compound; symmetry; case; theory; remark; result
La2ZrScBiSb; Imm2, No. 44; -; r²SCAN; -; average volume per atom 29.3 Å^3/atom
(100) Ba2Ca2SbBiS surface; I4mm, No. 107; 5.2 Å film; mBEEF; -; ionization potential 3.25 eV
(110) IrPtNi3Al5 surface; P4mm, No. 99; 6.2 Å film; HSE06; doubtful: the k-mesh, or the interpolation on it, may be too coarse; E_vac − EF 4.93 eV
Ti6Al2C; Fm-3m; (111) surface, 9.4 Å film; BEEF-vdW; doubtful: it includes the strain energy of another functional's geometry; specific surface energy 1.96 J/m²
Ga2GeO5; Pnnm, No. 58; phosphorus replacing oxygen (P_O) (site 2 of 4), 1 in 20; PBEsol; -; substitutional energy 5.51 eV
TaVCrC2; R3m; (11-20) surface, 4.5 Å film; PBEsol+DMFT; -; "largest screened d-shell local moment in the paramagnetic phase 0.443 μ_B; largest instantaneous d-shell magnetic moment 1.971 μ_B; m*/m_band 1.233"
Ti3Mo2Pt; Cmmm; (010) surface, 19.9 Å film; r²SCAN; -; "average nearest-neighbor distance ⟨dNN⟩ 2.675 Å; geometric slab thickness excluding atomic radii 17.78 Å; minimum distance between any two atoms 2.611 Å"
Zr4ZnSb; P4/mcc, No. 124; -; PBEsol; -; "DOS within ~0.4 eV of EF 0.892 states/eV per atom; GH 60.22 GPa; VRH Young's modulus 153.4 GPa; elastic constant C11 170.8 GPa; elastic constant C12 79.67 GPa; elastic constant C13 81.27 GPa"